| formula | system | method | remark | Ē_seg per solute atom from the most stable bulk Mo site, negative if bound [eV] |
|---|---|---|---|---|
| C at the asymmetric 33.6° grain boundary (-2 -13 5)/(-3 -3 2) (Σ33) in bcc Mo | lowest arrangement found, 5.73 solute atoms per nm² | r²SCAN | not checked against measurements; a lower structure may exist | -2.24 |